First-principles data

With r²SCAN, we obtain for CdZn(SeCN)4 in I-4 a crystal density of 3.21 g/cm^3, an E_hull (compound itself excluded from the hull) of 346 meV/atom and a cohesive energy (E_coh) of 4.34 eV per atom. When it is measured, the density is 3.338 g/cm³ (tetragonal, single crystal, X-ray density).

Calculations on triclinic ordered As2Te1.5S1.5 in P-1, triclinic with r2SCAN+rVV10 yield a volume of 27.1 Å^3/atom.

Calculations on trigonal CsLa2GeCl2 in P-3m1, trigonal with r2SCAN+rVV10 yield a formation energy of -1.81 eV per atom.

With r2SCAN+rVV10, we obtain for CsBeI3 in Immm a calculated VBM–CBM gap of 4.40 eV.

Calculations on Cs3PO2S2 in Pnma with r2SCAN+rVV10 yield a calculated VBM–CBM gap of 3.94 eV.

With r²SCAN, we obtain for Ra3Au2 in R-3m a crystal density of 7.43 g/cm^3, an E_hull (compound itself excluded from the hull) of 0 meV/atom, a cohesive energy (E_coh) of 2.85 eV per atom and a N(E_F) of 0.34 per eV per atom.

With r²SCAN, we obtain for hexagonal KGe3NbO9 in P-6c2, hexagonal a calculated VBM–CBM gap of 4.00 eV.

Calculations on orthorhombic BeCH4Br2 in Ama2, orthorhombic with r2SCAN+D3 yield a net magnetization of 0.00 μB/atom.